Calculated properties

transition-state theory on r2SCAN+rVV10 predicts that the reaction Al-O-H* + GaMe3 → Al-O-GaMe2* + CH4 (next cycle's ligand exchange; following O-H* + AlMe3 → O-AlMe2* + CH4 and then O-AlMe2* + H2O → O-AlMe(OH)* + CH4 and then O-AlMe(OH)* + H2O → O-Al(OH)2* + CH4; the grafted Al is bonded to one O and one OH of the surface) on low-cristobalite SiO2(101) carrying 4.9 single (Q³) SiOH groups per 100 Å² (1.63 nm² cell) (remark: this method missed its lab check on barriers; the reference surface relaxed to a lower form; the starting fragment isn't quite the equation's) has a base-10 log of the elementary-step rate constant, in s⁻¹, from the adsorbed initial state at 100 °C of 8.2, a base-10 log of the elementary-step rate constant, in s⁻¹, from the adsorbed initial state at 200 °C of 9.4, a base-10 log of the elementary-step rate constant, in s⁻¹, from the adsorbed initial state at 300 °C of 10.1 and a base-10 log of the elementary-step rate constant, in s⁻¹, from the adsorbed initial state at 400 °C of 10.7.